Formula & Symmetry & System & Functional & Remark & Result \\
\hline
CoSi & P2$_1$3, #198 & nitrogen trapped by the cobalt vacancy, 3 Si and 1 Co around the nitrogen atom & r2SCAN & - & Bader charge on N -2.11 e; nitrogen atomic volume V from Bader partitioning 11.1 Å^3 \\
additional N atom in a-W$_2$C & - & single periodic cell, energetically preferred site, surrounded by W at 2.02, 2.05, 2.07, 2.13, 2.55 Å & r2SCAN & a most stable site has a host atom moved to another place, and a lower one may have been missed; a learned potential made the glass & Bader charge on N -1.49 e; rough estimate of the partial volume of nitrogen 5.9 Å^3; maximum host-atom displacement d$_{max}$ (found for carbon) 2.59 Å \\